Computed values

transition-state theory with Eckart tunneling on ωB97M-V//ωB97X-D3(BJ) run on the gas-phase abstraction Al(C2H5)3 + OH → Al(CH3CH)(C2H5)2 + H2O (remark: in ωB97M-V at 300 °C it's limited by collisions, so only an upper bound; overstated, as the saddle lies below the reactants; the pair may be trapped as a complex) finished: log10 of the reaction probability per collision (100 °C, high-pressure limit) = 0.0, log10 of the reaction probability per collision (200 °C, high-pressure limit) = 0.0, log10 of the reaction probability per collision (300 °C, high-pressure limit) = 0.0, log10 of the reaction probability per collision (400 °C, high-pressure limit) = 0.0
transition-state theory on r²SCAN+rVV10 run on clean TiN(100), reaction Mo(C6H6)2 → C12H11Mo* + H* (by C-H scission, on the surface's metal atoms) at a full inhibitor layer of bis(dimethylamino)dimethylsilane (bound by SiMe2(NMe2)2 → SiC4H12N* + C2H6N*; 1.1 per nm²), less one molecule per cell,, 1.78 nm² supercell, gas pressure 10 Pa (remark: not checked against measurements; a structure isn't fully relaxed; its electronic state is in doubt; with estimated vibrations) finished: log10 of the reaction probability per collision (250 °C) = -9.5
transition-state theory with Eckart tunneling on ωB97M-V//ωB97X-D3(BJ) run on gas-phase protolysis Pt(CH3)2(cod) + N2H4 → Pt(NH2NH)(CH3)(cod) + CH4, cod: 1,5-cyclooctadiene (remark: this method missed its lab check on rates) finished: log10 of the reaction probability per collision (100 °C, high-pressure limit) = -26.0, log10 of the reaction probability per collision (200 °C, high-pressure limit) = -21.9, log10 of the reaction probability per collision (300 °C, high-pressure limit) = -19.1, log10 of the reaction probability per collision (400 °C, high-pressure limit) = -17.1
transition-state theory with Eckart tunneling on ωB97M-V//ωB97X-D3(BJ) run on gas-phase reaction Hf(CH3O)3Cp + cyclo[OSiH2OSiH2OSiH2] → Hf(OSiH2OSiH2OSiH2OCH3)(CH3O)2Cp, second reactant: a molecular model of a siloxane ring of three Si; surface modeled: silica (remark: not checked against measurements; overstated, as the saddle lies below the reactants) finished: log10 of the reaction probability per collision (100 °C, high-pressure limit) = -2.6, log10 of the reaction probability per collision (200 °C, high-pressure limit) = -3.7, log10 of the reaction probability per collision (300 °C, high-pressure limit) = -4.3, log10 of the reaction probability per collision (400 °C, high-pressure limit) = -4.7
transition-state theory on optB88-vdW//r²SCAN+rVV10 run on bare (0001) face of ruthenium, reaction [C4H10O3P]* + MoCl5 → Cl* + [C4H10O3P]MoCl4* at a full inhibitor layer of butylphosphonic acid (bound by BuPO3H2 → PC4H10O3* + ½ H2; 5.7 per nm²), less one molecule per cell,, 1.57 nm² supercell, gas pressure 10 Pa (remark: not checked against measurements; each molecule is taken to wait as the bound ion; from a constrained structure, not a true saddle; includes a rearrangement of the surface; the reference layer relaxed to a lower form; the top may be a constrained point on the way into the layer; with estimated vibrations) finished: log10 of the reaction probability per collision (400 °C) = -0.3
transition-state theory on rev-vdW-DF2//r²SCAN+rVV10 run on Cu2O(100) with 5.6 bridging OH per nm² (a model of copper's native oxide), reaction [C6H6N]* + MoCl5 → Cl* + [C6H6N]MoCl4 at a full inhibitor layer of aniline (bound by aniline + OH* → C6H6N* + H2O; 4.2 per nm²), 1.43 nm² cell, gas at 10 Pa (remark: not checked against measurements; a surface atom is drawn up, over an unknown barrier; from a constrained structure, not a true saddle; its electronic state is in doubt; with estimated vibrations) finished: log10 of the reaction probability per collision (400 °C) = -16.0
transition-state theory with Eckart tunneling on ωB97M-V//ωB97X-D3(BJ) run on bimolecular gas-phase addition step SiH₂Cl₂ + MoO₂Br₂ → MoO(SiH₂ClO)Br₂Cl (remark: not checked against measurements; may be far slower at low pressure) finished: log10 of the reaction probability per collision (100 °C, high-pressure limit) = -17.2, log10 of the reaction probability per collision (200 °C, high-pressure limit) = -14.8, log10 of the reaction probability per collision (300 °C, high-pressure limit) = -13.3, log10 of the reaction probability per collision (400 °C, high-pressure limit) = -12.2
transition-state theory on r²SCAN+rVV10 run on non-crystalline HfO₂ with 6.7 surface OH groups per square nanometer, reaction C4H12NOSi* + H2O → C4H13NOSi + OH* at a full inhibitor layer of bis(dimethylamino)dimethylsilane (bound by SiMe2(NMe2)2 + H* → SiC4H12N* + C2H7N; 1.7 per nm²), 1.19 nm² supercell, gas pressure 10 Pa (remark: this method missed its lab check on layers' densities and losses; one patch of a glass that a learned potential made) finished: log10 of the reaction probability per collision (250 °C) = -6.6
transition-state theory with Eckart tunneling on ωB97M-V//ωB97X-D3(BJ) run on gas-phase protolysis Ru(C2H5)Cp(CO)2 + HN(CH3)2 → Ru(N(CH3)2)Cp(CO)2 + C2H6 (remark: this method missed its lab check on rates) finished: log10 of the reaction probability per collision (100 °C, high-pressure limit) = -36.9, log10 of the reaction probability per collision (200 °C, high-pressure limit) = -30.5, log10 of the reaction probability per collision (300 °C, high-pressure limit) = -26.2, log10 of the reaction probability per collision (400 °C, high-pressure limit) = -23.2
transition-state theory with Eckart tunneling on ωB97M-V//ωB97X-D3(BJ) run on the gas-phase oxidative addition Ir(acac)(CO) + NH3 → IrH(acac)(NH2)(CO), acac: acetylacetonate (remark: this method missed its lab check on rates; in ωB97M-V at 300 °C it's limited by collisions, so only an upper bound; overstated, as the saddle lies below the reactants; may be far slower at low pressure; the pair may be trapped as a complex) finished: log10 of the reaction probability per collision (100 °C, high-pressure limit) = 0.0, log10 of the reaction probability per collision (200 °C, high-pressure limit) = 0.0, log10 of the reaction probability per collision (300 °C, high-pressure limit) = 0.0, log10 of the reaction probability per collision (400 °C, high-pressure limit) = -0.2
transition-state theory with Eckart tunneling on ωB97M-V//ωB97X-D3(BJ) run on the gas-phase protolysis SiCl4 + HCOOH → SiCl3OCHO + HCl (remark: this method missed its lab check on rates) finished: log10 of the reaction probability per collision (100 °C, high-pressure limit) = -16.1, log10 of the reaction probability per collision (200 °C, high-pressure limit) = -13.8, log10 of the reaction probability per collision (300 °C, high-pressure limit) = -12.3, log10 of the reaction probability per collision (400 °C, high-pressure limit) = -11.3
transition-state theory with Eckart tunneling on ωB97M-V//ωB97X-D3(BJ) run on CuCl + SiH₄ → Cu(SiH₃) + HCl (silylation, gas phase) (remark: not checked against measurements) finished: log10 of the reaction probability per collision (100 °C, high-pressure limit) = -15.4, log10 of the reaction probability per collision (200 °C, high-pressure limit) = -12.7, log10 of the reaction probability per collision (300 °C, high-pressure limit) = -10.9, log10 of the reaction probability per collision (400 °C, high-pressure limit) = -9.6
transition-state theory with Eckart tunneling on ωB97M-V//ωB97X-D3(BJ) run on the gas-phase addition VOCl3 + N2H4 → V(NH2NH)(OH)Cl3 (remark: not checked against measurements; may be far slower at low pressure) finished: log10 of the reaction probability per collision (100 °C, high-pressure limit) = -18.8, log10 of the reaction probability per collision (200 °C, high-pressure limit) = -16.3, log10 of the reaction probability per collision (300 °C, high-pressure limit) = -14.5, log10 of the reaction probability per collision (400 °C, high-pressure limit) = -13.2
transition-state theory with Eckart tunneling on ωB97M-V//ωB97X-D3(BJ) run on gas-phase oxidative addition of H₂ to Rh(acac) to form RhH₂(acac), acac: acetylacetonate (remark: this method missed its lab check on rates; in ωB97M-V at 300 °C it's limited by collisions, so only an upper bound; a ground state's spin is unsure; a lower saddle may exist; needs a change of spin, so may be far slower; overstated, as the saddle lies below the reactants; may be far slower at low pressure) finished: log10 of the reaction probability per collision (100 °C, singlet path, high-pressure limit) = 0.0, log10 of the reaction probability per collision (200 °C, singlet path, high-pressure limit) = 0.0, log10 of the reaction probability per collision (300 °C, singlet path, high-pressure limit) = -0.1, log10 of the reaction probability per collision (400 °C, singlet path, high-pressure limit) = -0.2
transition-state theory on optB88-vdW//r²SCAN+rVV10 run on bare (110) face of molybdenum, reaction MoO2Cl2 → MoO2Cl* + Cl* at a full inhibitor layer of isopropanol (bound by iPrOH → C3H7O* + ½ H2; 3.9 per nm²), 1.54 nm² supercell, gas pressure 10 Pa (remark: not checked against measurements; an upper limit; the inhibitors move aside, over an unknown barrier; with estimated vibrations) finished: log10 of the reaction probability per collision (400 °C) = 0.0
transition-state theory with Eckart tunneling on ωB97M-V//ωB97X-D3(BJ) run on the gas-phase protolysis Rh(Me-amd)(CO)2 + HCOOH → Rh(HCOO)(CO)2 + HMe-amd, HMe-amd: N,N'-dimethylacetamidine, Me-amd: N,N'-dimethylacetamidinate (remark: this method missed its lab check on rates; overstated, as the saddle lies below the reactants) finished: log10 of the reaction probability per collision (100 °C, high-pressure limit) = -6.9, log10 of the reaction probability per collision (200 °C, high-pressure limit) = -6.8, log10 of the reaction probability per collision (300 °C, high-pressure limit) = -6.7, log10 of the reaction probability per collision (400 °C, high-pressure limit) = -6.6
transition-state theory with Eckart tunneling on ωB97M-V//ωB97X-D3(BJ) run on gas-phase oxidative addition Ir(C2H4)Cp + CH3CH2I → Ir(C2H4)(C2H5)CpI (remark: this method missed its lab check on rates; may be far slower at low pressure; backside and radical paths weren't searched) finished: log10 of the reaction probability per collision (100 °C, high-pressure limit) = -8.3, log10 of the reaction probability per collision (200 °C, high-pressure limit) = -7.8, log10 of the reaction probability per collision (300 °C, high-pressure limit) = -7.4, log10 of the reaction probability per collision (400 °C, high-pressure limit) = -7.2
transition-state theory with Eckart tunneling on ωB97M-V//ωB97X-D3(BJ) run on oxidative addition reaction CuCl + CH₃CH₂I → Cu(C₂H₅)ClI in the gas phase (remark: this method missed its lab check on rates; a lower saddle may exist; needs a change of spin, so may be far slower; may be far slower at low pressure; the pair may be trapped as a complex; a path in another spin may be far faster; backside and radical paths weren't searched) finished: log10 of the reaction probability per collision (100 °C, triplet path, high-pressure limit) = -32.1, log10 of the reaction probability per collision (200 °C, triplet path, high-pressure limit) = -26.0, log10 of the reaction probability per collision (300 °C, triplet path, high-pressure limit) = -22.0, log10 of the reaction probability per collision (400 °C, triplet path, high-pressure limit) = -19.2
transition-state theory with Eckart tunneling on ωB97M-V//ωB97X-D3(BJ) run on the gas-phase oxidative addition Ir(MeCp) + CH4 → IrH(MeCp)(CH3) (remark: this method missed its lab check on rates; a lower saddle may exist; one step's saddle wasn't found in DFT; needs a change of spin, so may be far slower; overstated, as the saddle lies below the reactants; may be far slower at low pressure; strong spin-orbit coupling is left out) finished: log10 of the reaction probability per collision (100 °C, singlet path, high-pressure limit) = 0.0, log10 of the reaction probability per collision (200 °C, singlet path, high-pressure limit) = -0.1, log10 of the reaction probability per collision (300 °C, singlet path, high-pressure limit) = -0.5, log10 of the reaction probability per collision (400 °C, singlet path, high-pressure limit) = -0.9
transition-state theory with Eckart tunneling on ωB97M-V//ωB97X-D3(BJ) run on gas-phase protolysis CoCp2 + N2H4 → Co(NH2NH)Cp + CpH (remark: this method missed its lab check on rates) finished: log10 of the reaction probability per collision (100 °C, high-pressure limit) = -22.3, log10 of the reaction probability per collision (200 °C, high-pressure limit) = -18.6, log10 of the reaction probability per collision (300 °C, high-pressure limit) = -16.2, log10 of the reaction probability per collision (400 °C, high-pressure limit) = -14.5
transition-state theory on optB88-vdW//r²SCAN+rVV10 run on non-crystalline TiO₂ with 4.1 surface OH groups per square nanometer, reaction [C4H9S]* + MoO2Cl2 → Cl* + [C4H9S]MoO2Cl at a full inhibitor layer of butanethiol (bound by BuSH + OH* → C4H9S* + H2O; 2.7 per nm²), 1.46 nm² supercell, gas pressure 10 Pa (remark: not checked against measurements; no saddle was found; one patch of a glass that a learned potential made; the products lie above the transition state; with estimated vibrations) finished: log10 of the reaction probability per collision (400 °C) = -0.7
transition-state theory with Eckart tunneling on ωB97M-V//ωB97X-D3(BJ) run on gas-phase abstraction from RhCl(PF₃)₂ by SiH₃ to form Rh(PF₃)₂ and SiH₃Cl (remark: not checked against measurements; in ωB97M-V at 300 °C it's limited by collisions, so only an upper bound; part of the path wasn't followed, so the barrier may be higher; overstated, as the saddle lies below the reactants) finished: log10 of the reaction probability per collision (100 °C, high-pressure limit) = 0.0, log10 of the reaction probability per collision (200 °C, high-pressure limit) = 0.0, log10 of the reaction probability per collision (300 °C, high-pressure limit) = 0.0, log10 of the reaction probability per collision (400 °C, high-pressure limit) = 0.0
transition-state theory on HSE06-D3(BJ)//r²SCAN+rVV10 run on non-crystalline SiO₂ with 4.1 surface OH groups per square nanometer, reaction O-H* + Ru(EtCp)(NC4H4) → O-Ru(EtCp)* + pyrrole (Ru(EtCp)(NC4H4) = (ethylcyclopentadienyl)(pyrrolyl)ruthenium) at a full inhibitor layer of bis(dimethylamino)dimethylsilane (bound by SiMe2(NMe2)2 + H* → SiC4H12N* + C2H7N; 2.1 per nm²), 1.45 nm² supercell, gas pressure 10 Pa (remark: not checked against measurements; no saddle was found; one patch of a glass that a learned potential made; the products lie above the transition state; the slab has a lower form; with estimated vibrations) finished: log10 of the reaction probability per collision (250 °C) = -12.9
transition-state theory on ωB97M-V//r²SCAN+rVV10 run on amorphous WO₃ with 4.1 OH/nm² (model of the native oxide on W), reaction O-H* + SiMe3(NMe2) → O-SiMe3* + HNMe2 (SiMe3(NMe2) = (dimethylamino)trimethylsilane), 1.46 nm² supercell, gas pressure 10 Pa (remark: r2SCAN+rVV10 missed its lab check on sticking probabilities; a higher saddle may lie on the way; a lower path may exist; no saddle was found; one patch of a glass that a learned potential made; with estimated vibrations) finished: log10 of the reaction probability per collision (250 °C) = 0.0